Calculated properties

When Ag2Cs3F6 (space group I4/mmm) is calculated with r²SCAN+rVV10, the magnetic moment is 0.00 μB per atom.

We ran r²SCAN on Cu4YCaSi4 (space group P4/mmm) and found that its surface energy of the lowest termination of the easiest face is 1.24 J/m².